At the optB88-vdW//rev-vdW-DF2 level, the reaction CH2CH(CH2)O* + O* → CH2CH(CH)O* + OH* on Rh(100) (remark: the same calculation in rev-vdW-DF2 missed its lab check) shows an activation barrier with respect to the separately adsorbed reactants of 1.13 eV.